DFT results

WC [P-6m2, #187], Sn in solid solution, chemical-potential range limited by precipitation of the pure elements or by vacancies forming spontaneously, without other compounds as competing phases by PBEsol on r2SCAN geometries (remark: the same calculation in r2SCAN missed its lab check; this route is in doubt) -> equilibrium activation energy of diffusion by C vacancies, from its most stable site (W-rich) 8.75 eV, equilibrium activation energy of diffusion by C vacancies, from its most stable site (C-rich) 10.22 eV
the aqueous cleavage of the Si-N bond of Si(NH2)2(OH)-N(SiH3)2 (a cluster model of silicon nitride) by HF with HCl, 3 further explicit waters, etchant at 1 mol/L, its parts already together, associative path by LC-ωPBE-D3(BJ)/SMD//B3LYP-D4 (remark: this method missed its lab check; in ωB97M-V/SMD it lies below a neighboring minimum, so is no barrier from that side) -> Gibbs energy of the second transition state relative to the separated reactants (H transfer, 25 °C) -45.2 kJ/mol, Gibbs energy of the fourth transition state relative to the separated reactants (H transfer, 25 °C) -78.2 kJ/mol
excess Ti atom in non-crystalline In2O3, q = +4, cell-to-cell mean by r2SCAN+rVV10 on r2SCAN geometries (remark: not checked against measurements; a learned potential made the glass; may be too low, as a lower state was found; a lower path may be missing) -> barrier to migrate 10 Å from its lowest site 2.98 eV
bixbyite In2O3, Te-on-O substitution, N↑ − N↓ equivalent to 1 μB at q = +3 and 0 μB at q = +2, higher-lying local minimum at q = +3 by HSE06 (remark: it has rearranged away from the named sites; one charge is never the lowest (negative U); such values missed their lab check) -> relaxation energy (charge +3, from the geometry of charge +2) 0.91 eV, relaxation energy (charge +2, from the geometry of charge +3) 1.09 eV
substitutional Sc at a top-layer Si site of the Si-terminated NiSi2(111) surface by rev-vdW-DF2 -> height of Sc above the clean surface's top atoms 0.46 Å, displacement of Sc from the lattice site 0.46 Å, distance from Sc to the nearest Ni 2.55 Å, distance from Sc to the nearest Si 2.88 Å, Bader charge of Sc 1.35 e, largest displacement of a host atom 0.05 Å
a shorted capacitor of wurtzite Ga0.67Sc0.33N (0001) between Hf(0001) electrodes, 8 cation planes thick, ordered alloy with zigzag chains of the rarer cation, hcp Hf strained to fit the film, single domain, at the interface that the polarization points toward by r2SCAN+rVV10 (remark: not checked against measurements; an interface reacted; the film reconstructed here) -> areal density of contacts from the film's N to the electrode's Hf 42.3 per nm², shortest length of contacts from the film's N to the electrode's Hf 2.05 Å, mean length of contacts from the film's N to the electrode's Hf 2.10 Å, areal density of contacts from the film's Ga to the electrode's Hf 28.2 per nm², shortest length of contacts from the film's Ga to the electrode's Hf 2.83 Å, mean length of contacts from the film's Ga to the electrode's Hf 3.10 Å
gas-phase dissociative electron attachment e⁻ + InMe2(iPr-amd) → InMe2 + iPr-amd⁻, iPr-amd: N,N'-diisopropylacetamidinato by B2GP-PLYP-D3(BJ)//ωB97X-D3(BJ) (remark: not checked against measurements) -> thermochemical threshold energy at 0 K 1.94 eV
(1-102) face of alpha-phase Al2O3, hydroxylated to 4.1 terminally bound and 4.1 bridge-bonded OH per nm², O atom (bonded to H and C, and to Al of the surface; accepting an H bond from O, donating an H bond to O) of intact adsorbed EtOH, coverage 0.82 × 10¹⁴ cm⁻² by HSE06 ΔSCF on r2SCAN+rVV10 geometries (remark: not checked against measurements) -> core-level O 1s binding-energy shift (relative to O bonded to H and C in gaseous EtOH) -0.49 eV
Zn2SnO4 [P4_122, #91], Cu at an interstitial site, optimal growth conditions for doping, Cu at 0 eV on a chemical-potential scale where the pure element is 0 by r2SCAN with HSE06 band edges (remark: a lower state may be missing; an unsure finite-size correction; not checked against measurements) -> formation energy with Fermi level at valence band top (charge +3) -2.46 eV
gas-phase protonolysis TS for AlH(CH3)F + HF → AlHF2 + CH4, singlet PES by ωB97X-D3(BJ) -> H-C distance (forming bond) 1.62 Å, H-C Mayer bond order (forming bond) 0.26
Zr-site co-substituted BaZrO3 perovskite (1 In + 1 Nb, 8-f.u. cell), lowest-energy configuration found, zero stress, space group P-1, pseudocubic axes with a ≤ b ≤ c by PBEsol on r2SCAN+rVV10 geometries (remark: not checked against measurements; its symmetry isn't settled) -> mean Born effective charge of Nb along a 7.38 e, mean Born effective charge of Nb along b 7.38 e, mean Born effective charge of Nb along c 6.66 e, mean Born effective charge of In along a 3.82 e, mean Born effective charge of In along b 3.83 e, mean Born effective charge of In along c 4.18 e
4H-SiC, Fe at an interstitial site by DD-RSH-CAM (remark: a lower state may be missing; a charge may not be stable; a further charge may be stable; this method missed its lab check) -> highest stable charge 3 e